Simulation summary

V2GaN [R-3m] by r²SCAN → λ at the reflectance dip 400 nm, R at the reflectance dip 45 %